Formula  Space group  Theory  Formation energy [eV per atom]
Ti-Co-Ni-Al compound TiCoNiAl  P4mm, no. 99  GGA-PBEsol  -0.51